Computed values

1. zinc monoselenide, V_Se–N_Se, most stable geometry for each charge state: DFT-HSE06 (remark: not checked against measurements) lowest principal value of the elastic dipole (positive if it expands the crystal) (charge +1, Fermi level at the valence band top) -4.7 eV, middle principal value of the elastic dipole (positive if it expands the crystal) (charge +1, Fermi level at the valence band top) -4.6 eV, highest principal value of the elastic dipole (positive if it expands the crystal) (charge +1, Fermi level at the valence band top) -1.4 eV
2. ZrO2:Gd (Pca2₁, 12.5% cation-site substitution, 3.12% of O sites vacant for charge balance), Zr28Gd4O62 SQS supercell, one configuration, matched to the polar phase's (111) plane at +2% biaxial strain, own lowest-energy orientation: DFT-PBEsol (remark: not checked against measurements; the polar phase is strongly distorted; a more distorted form of the stress-free polar phase is lower; the best-oriented polar phase is strongly distorted) energy relative to the polar Pca21 film 0.0 meV per formula unit
3. Ge(110), with one H on each top Ge atom, after replacing 4.4 H per nm² by Cl, removal of one surface atom as GeCl2(g), 1.36 nm² cell: r2SCAN+rVV10 (remark: not checked against measurements; an upper bound) removal energy (at the easiest site found, with any ligands taken from the surface) 3.67 eV
4. dissociation of adsorbed H2 into 2 adsorbed H on Mo(321) precovered with 1.8 ethylbenzene per nm², 1.67 nm² cell, PhEt: ethylbenzene: optB88-vdW//rev-vdW-DF2 (remark: the same calculation in rev-vdW-DF2 missed its lab check on clean surfaces' barriers; it may split as it lands) activation barrier from the adsorbed reactant 0.02 eV
5. gas-phase formation of ZrCl2F2 and HCl from ZrCl3F and HF by protonolysis: PW6B95-D3(BJ)//ωB97X-D3(BJ) (remark: the same calculation in ωB97M-V missed its lab check on activation energies) activation enthalpy at 298 K (from separated reactants, singlet path) -0.7 kJ/mol
6. thermal CoSi2 ALD cycle Co(iPr-DAD)2/purge/SiH3N(CH3)2/purge on Co/Si-terminated CoSi2(110), doses: 10 Pa for 2 s then 100 Pa for 10 s, with 5 s purges, iPr-dad: 1,4-diisopropyl-1,4-diazabutadiene: a mean-field microkinetic model on r2SCAN+rVV10//rev-vdW-DF2 (worse than guessing on published processes) (remark: this model missed its lab check; the model has no sink for the precursor's carbon, so any that stays limits growth; no growth of CoSi2, with solid Si3N4 favoured; that may be false, as this functional puts deposition too far uphill) net Co growth per cycle (200 °C) 0.00 atoms/nm², net Si growth per cycle (200 °C) 0.00 atoms/nm², net Co growth per cycle (300 °C) 0.00 atoms/nm², net Si growth per cycle (300 °C) 0.00 atoms/nm²
7. Al(C2H5)3* dissociation to Al(C2H5)2* and C2H5* on the Al-terminated Al3Ta(110) surface at a precoverage of 5.0 I nm⁻², simulation cell of 1.4 nm² in the surface plane: rev-vdW-DF2 (remark: this method missed its lab check on clean surfaces' barriers; the saddle has no imaginary mode on a rigid slab; any barrier to entering the layer is left out) energy of the transition state relative to the gas-phase reactant -0.57 eV
8. IrSi (space group Pnma), dissolved In, rich limits set by the pure elements or spontaneous vacancies, ignoring other compounds: PBEsol on r2SCAN geometries (remark: the same calculation in r2SCAN missed its lab check; this route is in doubt) equilibrium activation energy of diffusion by Si vacancies, from its most stable site (Ir-rich) 3.36 eV, equilibrium activation energy of diffusion by Si vacancies, from its most stable site (Si-rich) 6.36 eV
9. alpha-quartz germanium oxide, point defect S_O, q = +1, S = 1/2, approximately C1 symmetry: DFT-HSE06 (remark: a lower, rearranged state exists) net spin on all the Ge atoms -0.01 electrons, net spin on all the O atoms 0.17 electrons, net spin on all the S atoms 0.83 electrons
10. 6-atom Bi cluster on the Ag(111) surface, unreacted with the surface: RPBE (remark: the same calculation in r2SCAN+rVV10 missed its lab check; a larger cell may hold a lower, longer shape) energy of the heaped or upright form less the flat-lying form 1.16 eV
11. initially bare 4H-SiC(11-20), after adsorbing 3.7 I per nm², 1.07 nm² cell: r2SCAN+rVV10 (remark: from a provisional projection) mean ICOHP of the intact back bonds to C before the modification (surface Si bonded to 1 I of the added atoms) -8.46 eV, mean ICOHP of the intact back bonds to C after the modification (surface Si bonded to 1 I of the added atoms) -7.24 eV
12. wurtzite ZnS doped with 33.3% Mg on the cation sites, σ = 0, single SQS configuration, Zn32Mg16S48: DFT-PBEsol (remark: not checked against measurements) static permittivity perpendicular to c (at fixed strain) 8.02, static permittivity along c (at fixed strain) 8.55, optical permittivity perpendicular to c 5.30, optical permittivity along c 5.41
13. gallium zinc oxide (amorphous, 1 Ga per 5 Zn), O atom (bonded to 1 Ga and 2 Zn; to 1 Ga and 3 Zn without the defect; 3.26 Å from the defect) at an O vacancy holding two H (charge 0; as two H on metals; the missing O was bonded to 2 Ga and 1 Zn; nearest metals Ga at 1.8 Å, Zn at 2.0 Å, Ga at 2.8 Å, Zn at 3.2 Å and Zn at 3.3 Å): DFT-r2SCAN (remark: not checked against measurements; a learned potential made the glass; includes a lasting rearrangement of the glass; with the core hole its sign may differ) initial-state O 1s binding-energy shift (relative to its element's mean in the defect-free film) -0.29 eV, initial-state O 1s binding-energy shift (relative to the same atom without the defect) 0.16 eV
14. gaseous Sb(NH2)3, name: triamidoantimony: binary-encounter-Bethe (BEB) theory on G0W0 levels//ωB97X-D3(BJ) (remark: not checked against measurements) total electron-impact ionization cross section at 70 eV 13.4 Å², total electron-impact ionization cross section at 100 eV 12.8 Å², total electron-impact ionization cross section at 200 eV 10.0 Å², total electron-impact ionization cross section at 500 eV 5.82 Å², total electron-impact ionization cross section at 1000 eV 3.51 Å²
15. elemental silicon, V_Si–Bi_Si, charge 0, spin 1/2, about Cs symmetry, nucleus: Si with 3 Si at 2.34 to 2.35 Å, 3.85 Å from the atom with the most spin: DD-PBE0 on HSE06 geometries (remark: the ground state is unsure; may be spin-contaminated; rough, as it's sensitive to the k-mesh; the isotropic part lacks core polarization) isotropic ²⁹Si hyperfine coupling a 166 MHz, axial ²⁹Si hyperfine coupling b (A∥ = a + 2b) 33.8 MHz
16. amorphous HfO2/amorphous SiO2 heterostructure, O atom (bonded to 1 H at 0.97 Å and 3 Hf at 2.27 to 2.39 Å; bonded to the added H; 2.3 Å into the amorphous HfO2 from the interface) at an O vacancy with added 2 H (charge +4; 0.3 Å into the amorphous HfO2 from the interface) in a stack: PBEsol ΔSCF on HSE06 geometries (remark: atoms' shifts narrowly missed their lab check; one small model of the interface; includes a wider rearrangement of the stack; an unsure alignment; the passivant doesn't stay bonded at the defect) core-level O 1s binding-energy shift (relative to the same atom without the defect) 2.54 eV, initial-state part of the O 1s shift (relative to the same atom without the defect) 1.90 eV, final-state (screening) part of the O 1s shift (relative to the same atom without the defect) 0.64 eV
17. gas-phase dissociative electron attachment e⁻ + Ge(NH2)(dmamp) → Ge(dmamp) + NH2⁻, dmamp: 1-dimethylamino-2-methyl-2-propoxo: PBE0-D3(BJ)//ωB97X-D3(BJ) (remark: not checked against measurements) thermochemical threshold energy at 0 K 2.83 eV
18. gallium monoarsenide, V_As–Si_Ga, charge +1, spin 1/2, about Cs symmetry, nucleus: As with 1 Si at 2.39 Å and 3 Ga at 2.48 to 2.49 Å, 2.39 Å from the atom with the most spin, mean of 2 alike: DD-PBE0 on HSE06 geometries (remark: this charge is never the stable one) quadrupole coupling eQVzz/h of ⁷⁵As 56.7 MHz, net spin on the atom (in its Voronoi cell) 0.052 electrons
19. gaseous SiF3(iPr-amd), name: (N,N'-diisopropylacetamidinato)trifluorosilane: G0W0@ωB97X-D3(BJ)//ωB97X-D3(BJ) binding energy of occupied level 19 (counted from the highest, with levels of like energy grouped) 16.4 eV, binding energy of occupied level 20 (counted from the highest, with levels of like energy grouped) 16.5 eV, binding energy of occupied level 21 (counted from the highest, with levels of like energy grouped) 17.2 eV, binding energy of occupied level 22 (counted from the highest, with levels of like energy grouped) 17.7 eV, binding energy of occupied level 23 (counted from the highest, with levels of like energy grouped) 18.0 eV, binding energy of occupied level 24 (counted from the highest, with levels of like energy grouped) 19.1 eV
20. clean Ta-terminated θ-TaN(0001), ordered monolayer of the phosphonic acid C18H39O3P (R-PO(OH)2 → RPO3H* + ½ H2, R = octadecyl), molecules packed at 4.48 per nm², 1 to a cell: r2SCAN+rVV10 on rev-vdW-DF2 geometries (remark: not checked against measurements; the uncoated surface has a lower, rebuilt form) reaction energy per molecule (from the uncoated surface and the gas, negative if favourable) -4.76 eV
21. Si dangling bond back-bonded to two Si and one O near the HfO2/Si(001) interface, 0.4 Å into the Si from interface 1, the upper (001) face of Si against HfO2, total charge 0, reaction: Si-H + H2O → Si-OH + H2: DFT-r2SCAN (remark: one path at one site in one model; the reactants have a lower arrangement; the start differs between HSE06 and r2SCAN; not checked against measurements) reaction energy (final less initial state) -1.10 eV
22. dissociation of adsorbed Co(CO)3(NO) into adsorbed Co(CO)2(NO) and CO on the Co/Si-terminated CoSi(100) surface bearing 4.3 I atoms per nm², simulation cell of 1.17 nm² in the surface plane: r2SCAN+rVV10//rev-vdW-DF2 (remark: the same calculation in rev-vdW-DF2 missed its lab check on clean surfaces' barriers; the surface itself rearranges; an adsorbed state may be short-lived; the barrier may be far too high, as the top wasn't joined to the reactant; no saddle, as the path falls straight to the products; the slab's lower magnetic state isn't used) energy of the proposed path's top above the adsorbed reactant 0.78 eV
23. a-InGaZnO (In:Ga:Zn = 1:1:2), O atom (bonded to 1 In, 1 Ga and 1 Zn; 3.61 Å from the defect) at an O vacancy (charge +2; the missing O was bonded to 4 Zn; nearest metals Zn at 1.9 Å, Zn at 2.2 Å, Zn at 2.4 Å, Zn at 2.7 Å and Zn at 2.9 Å): DFT-r2SCAN (remark: not checked against measurements; a learned potential made the glass; without the cell's charged background, about 0.2 eV higher per unit of positive charge; with the core hole its sign may differ) initial-state O 1s binding-energy shift (relative to its element's mean in the defect-free film) 0.18 eV, initial-state O 1s binding-energy shift (relative to the same atom without the defect) 0.03 eV
24. rhombohedral perovskite LaAlO₃, Bi on the Al site, charge 0, atom: Bi with 6 O at 2.19 to 2.20 Å, part of the defect: PBEsol ΔSCF on r2SCAN geometries (remark: such values missed their lab check, which had only other elements; the frozen core may make Bi's shifts too large) core-level Bi 4f binding-energy shift (relative to Bi on Al's site at charge +2) -1.59 eV
25. wurtzite ZnS, stress-free, uniform polarization reversal through the layered hexagonal structure: DFT (LDA) spontaneous polarization (half the charge switched along c) 66.1 μC/cm²
26. 6-atom Co nanocluster on β-Si3N4(10-10) whose surface holds 4.5 NH2 and 4.5 NH per nm², lowest-energy isomer identified, without surface reaction: rev-vdW-DF2 (remark: the same calculation in r2SCAN+rVV10 missed its lab check; may include a change of the surface itself; an atom lies within the surface; rests on an intact structure that is metastable against reacting with the surface) energy to detach one atom as an isolated adatom 2.87 eV
27. Si–N bond cleavage in the silicon nitride cluster model Si(NH2)(OH)2-NH2 by HF with H3PO4 in aqueous solution, 3 extra explicit H2O, [preassociated etchant] = 1 M, associative mechanism: ωB97M-V/SMD//B3LYP-D4 (remark: this method missed its lab check; the change with temperature is unreliable; ωB97M-V's Si-N barriers are far below those from measured etch rates) Gibbs energy barrier at 80 °C (largest rise from the reactants or any minimum reached first) 61.9 kJ/mol, log10 of the Eyring rate per bond in s⁻¹ (80 °C, 1 mol/L of preassociated etchant) 3.7, Gibbs energy barrier at 160 °C (largest rise from the reactants or any minimum reached first) 60.9 kJ/mol, log10 of the Eyring rate per bond in s⁻¹ (160 °C, 1 mol/L of preassociated etchant) 5.6
28. gas-phase reaction between RhCl3 and SiHCl yielding the insertion product Rh(SiHCl2)Cl2: transition-state theory with Eckart tunneling on ωB97M-V//ωB97X-D3(BJ) (remark: this method missed its lab check on rates; in ωB97M-V at 300 °C it's limited by collisions, so only an upper bound; a ground state's spin is unsure; overstated, as the saddle lies below the reactants; may be far slower at low pressure) log10 of the rate constant in cm³ molecule⁻¹ s⁻¹ (100 °C, high-pressure limit) -9.5, log10 of the rate constant in cm³ molecule⁻¹ s⁻¹ (200 °C, high-pressure limit) -9.5, log10 of the rate constant in cm³ molecule⁻¹ s⁻¹ (300 °C, high-pressure limit) -9.4, log10 of the rate constant in cm³ molecule⁻¹ s⁻¹ (400 °C, high-pressure limit) -9.4
29. Si-substituted AlSb (F-43m, 3.12% Si occupancy on the Sb site, 5.4×10²⁰ cm⁻³), non-SOC calculation, ordered array of charge-neutral dopants, undoped r2SCAN+rVV10 cell parameters: LAK on r2SCAN geometries (remark: not checked against measurements) number of free holes per dopant 1
30. substitutional Al on an Ni site at the coincidence interface between Pnma NiSi(010) and bilayer graphene, substituting for Ni 0.9 Å from the interface plane, one solute atom per 1.13 nm², matched at 4:21 surface cells, rotated by 12.6°, graphene strained by 2.4% and 1%: r2SCAN+rVV10 (remark: not checked against measurements; an idealized interface, with no sites tried inside the graphene; the solute relaxes over 1 Å off that site) segregation energy from a substitutional site in bulk NiSi (negative if bound) -1.70 eV
31. hafnium(III) nitride (space group #225), point defect Be_Hf: RPBE on r2SCAN geometries (remark: not checked against measurements) solution energy (against bulk Be and bulk Hf) 2.12 eV
32. Al(C2H5)2 + RuCl2(CO)3 → Al(C2H5)2Cl + RuCl(CO)3 reaction with all species adsorbed on Al/Ru-terminated RuAl(110): harmonic transition-state theory on rev-vdW-DF2 (remark: this method missed its lab check on barriers; a much lower path may exist; only an estimate, as no saddle converged) log10 of the forward rate constant in s⁻¹ (200 °C, per site at unit coverages) -0.7, log10 of the forward rate constant in s⁻¹ (300 °C, per site at unit coverages) 1.6, log10 of the forward rate constant in s⁻¹ (400 °C, per site at unit coverages) 3.3, log10 of the backward rate constant in s⁻¹ (300 °C, per site at unit coverages) -4.8